{"formula": "CuCoIrTa", "sg": "F4̄3m", "xc": "MACE-MPA-0 (machine-learned potential)", "remark": "without LO-TO splitting", "highest zone-center phonon [cm⁻¹]": 193}
{"formula": "ScIn2Se4", "sg": "Imma", "xc": "SevenNet-l3i5 (machine-learned potential)", "remark": "without LO-TO splitting", "highest zone-center phonon [cm⁻¹]": 204}